We ran HSE06 hybrid DFT on Cd1 Mn1 Se2 (Cm) and found that its theoretical energy band gap is 2.12 eV.
We ran r2SCAN meta-GGA on Ni1 P2 Si1 (P-4m2) (-0.5% biaxial strain in the (001) plane) and found that its theoretical energy band gap is 0.00 eV.
We ran HSE06 hybrid DFT on Al2 N2 Ti3 V1 (P-3m1) and found that its theoretical energy band gap is 0.00 eV.
We ran r2SCAN+D3(BJ) on Se2 W1 (R-3m) and found that its theoretical energy band gap is 0.00 eV. In the lab, Se2 W1 (phase not stated) shows a band gap of 1.2 eV (multilayer, approximate).